Computed values

Crystal & Case & Method & Remark & Shortest bond length F-Mg (to the surface) [Å] & Longest bond length F-Mg (to the surface) [Å] & Height above the adsorbate-free surface's top heavy atom [Å] \\
\hline
clean (100) surface of MgO & F atom (bonded to 3 Mg of the surface) of reacted XeF2 (split into Xe (with no bond to the surface) and 2 × F (on Mg)), surface coverage 0.71 nm⁻² & r²SCAN+rVV10 & other products may be lower & 2.01 & 2.29 & 0.6 \\